## Pb₂Co₂Ir₂FeMn (P4̄m2, no. 115), with the lattice vectors of MnFeIr₂Co₂Ga₂
BEEF-vdW results
density of states within about 0.2 eV of the Fermi level: 0.977 states/eV per atom
spin polarisation near the Fermi level: -61.42 %
largest spin moment on one atom: 3.394 μB

## Cr2PdTe6 (P-31m)
WC results
density of states within about 0.2 eV of the Fermi level: 0.425 states/eV per atom
spin polarisation near the Fermi level: 35.54 %
largest spin moment on one atom: 2.491 μB
magnetocrystalline anisotropy (positive for an easy axis): 0.037 meV/atom
magnetocrystalline anisotropy per volume (positive for an easy axis): 0.242 MJ/m³
orbital moment of the most magnetic element: -0.002 μB

## 1T-HfTe2 (P-3m1)
LDA results
volume: 27.4 Å³/atom

## Mg₅Ca₂Si₃ (P4mm, no. 99)
WC results
formation energy: -0.27 eV/atom

## PbMg₃SrN₄ (Cm, no. 8), -1.5% [001] uniaxial strain
r2SCAN results
volume: 14.5 Å³/atom

## C₄H₅NO₃ (P2₁2₁2₁, no. 19), at 2 GPa
r2SCAN+D3(BJ) results
remark: doubtful
mean electron effective mass: 5.87 m_e

## PdCoIr₂Si₂ (P3m1, no. 156), under biaxial strain of -1% in the (0001) plane
HSE06 results
remark: doubtful
volume: 13.3 Å³/atom

## TiK₂Br₄I₂ (C2/m, no. 12), at 6 GPa
SCAN results
hole mass (harmonic mean over directions): 0.678 m_e
median energy of the optical transitions: 3.808 eV

## Pd₃NbTa (P4mm, no. 99)
r2SCAN results
density: 12.20 g/cm³
mean distance to the nearest neighbour: 2.727 Å
lattice constant a: 3.341 Å
lattice constant c: 14.46 Å
mean distance from the Pd site to its first shell of neighbours: 2.777 Å

## V₅Te₄ (I4/m, no. 87)
PBEsol results
volume: 19.6 Å³/atom

## Pb3ZnSe3Te (Pmm2)
mTASK results
mean electron effective mass: 0.49 m_e

## Cu₄Fe₂SeS₃ (Cm, no. 8), with the lattice vectors of Fe₂Pd₄SeS₃
HSE06 results
remark: doubtful: the run may have ended in a false, metastable or unconverged electronic or spin state
density of states within about 0.2 eV of the Fermi level: 0.251 states/eV per atom